DFT results

* SnCdTe2 (11-20) (R-3m, #166), thickness t = 4.4 Å: WC ionization potential (IP) 4.86 eV
* BeCd4Se2Te3 (010) (Cm, #8), thickness t = 8.6 Å: r2SCAN ionization potential (IP) 5.78 eV
* disilicon dinitride oxide, (110)-oriented slab, ~9 Å thick: PBEsol ionization potential (IP) 6.74 eV
* Zn4SSeTe2 (Cm), (010) surface, 10.4 Å film: PBE ionization potential (IP) 5.47 eV
* Li4AuCuSb2 (11-20) (R3m, #160), thickness t = 9.0 Å: PBEsol ionization potential (IP) 3.39 eV
* BiSb3Te6 (Pm, #6), nanosheet, thickness of 2 layers: HSE06 ionization potential (IP) 4.90 eV
* In3P2As (Imm2), (100) surface, 6.3 Å film: LDA ionization potential (IP) 5.27 eV
* hexagonal cadmium telluride (11-20), thickness t = 7.0 Å: revPBE+D3(BJ) ionization potential (IP) 5.07 eV; vs experimental value: CdTe (F-43m): ionisation energy = 5.7 eV
* Ga2O3, (100) film, about 12 Å thick: PBE ionization potential (IP) 7.04 eV
* LiNbO3-type magnesium metasilicate (11-20), thickness t = 7.3 Å: PBEsol ionization potential (IP) 6.62 eV
* PbRuO4 (100) (P-421m, #113), thickness t = 4.7 Å: PBEsol ionization potential (IP) 5.43 eV
* ordered W0.5Mo0.5S2 (Pm, #6), nanosheet, thickness of 3 layers: revTPSS (remark: doubtful) ionization potential (IP) 5.30 eV
* orthorhombic CaCl2 (Pnnm), (010) surface, 9.6 Å film: HSE06@PBE ionization potential (IP) 8.80 eV
* zinc metastannate (001) (C2/m, #12), thickness t = 5.9 Å: PBE ionization potential (IP) 7.58 eV
* perovskite barium zirconium sulfide (100) (Pnma, #62), thickness t = 3.5 Å: HSE06@PBE ionization potential (IP) 5.41 eV
* ordered InSe0.5S0.5 (R3m, #160), nanosheet, layer count 1: r²SCAN+D3(BJ) (remark: doubtful) ionization potential (IP) 6.56 eV
* lithium hexafluorohafnate (10-10) (P-31m, #162), thickness t = 17.2 Å: PBE ionization potential (IP) 8.65 eV
* Ba2YNbO6 (Fm-3m), (110) surface, 12.0 Å film: r²SCAN+rVV10 ionization potential (IP) 5.44 eV
* SrAgAs (P63/mmc), (11-20) surface, 4.4 Å film: LDA ionization potential (IP) 4.04 eV
* low cristobalite (silica), (100) surface, thickness t = 10.1 Å: r2SCAN ionization potential (IP) 8.08 eV; vs experimental value: SiO2 (amorphous): ionisation energy = 9.4 eV
* HfSe2, neutral Se vacancy in a sheet, under +1% of biaxial strain in its plane, 36-atom cell: HSE06 ionization potential (IP) 4.74 eV
* Janus SnSSe (P3m1, #156), nanosheet, thickness of 4 layers: PBE+D3(BJ) (remark: doubtful) ionization potential (IP) 5.50 eV
* silver carbonate (001) (P21/m, #11), thickness t = 14.8 Å: PBE ionization potential (IP) 6.23 eV
* carobbiite (potassium fluoride), (001) surface, thickness t = 15.9 Å: PBE+D3 ionization potential (IP) 6.04 eV; vs experimental value: KF (Fm-3m): ionisation energy = 10.44 eV (photoelectric threshold)